Simulation summary

monoclinic silver(II) oxide / r2SCAN meta-GGA / formation energy: -0.16 eV atom⁻¹ [observed: formation enthalpy = -12 kJ/mol, or -0.0622 eV/atom]
Ti6TlSb in Amm2, no spin / r2SCAN meta-GGA / cell volume per atom: 17.9 Å³/atom